Simulation summary

compound & space group & system & functional & me* [m_0] \\
\hline
TeAsCl & P63mc & sheet, 1-layer slab & HSE06+D3(BJ) & 0.17 \\
SnSiO4 & P63mc & - & EV93 & 0.50 \\
KRbSn2S2O & C2/m & - & HSE06 & 0.26 \\
InGaSTe & R3m & sheet, 3-layer stack & r²SCAN+D3(BJ) & 0.20 \\